First-principles data

According to DFT-HSE06, Fe on Hf's site in monoclinic HfO2 (P21/c) (net spin 4 μB at charge 0 and 5 μB at charge -1) (remark: the spin is unsure; such values missed their lab check) has an energy of the effective phonon mode at charge 0, 1D configuration coordinate for the 0/-1 transition of 31 meV, an E_rel (q = -1, from the q = 0 geometry) of 1.20 eV, a S (q = -1, from the q = 0 geometry) of 32, an energy of the effective phonon mode at charge -1, 1D configuration coordinate for the 0/-1 transition of 32 meV and a luminescence band width at 0 K for capture of an electron by the defect with charge 0 of 0.59 eV.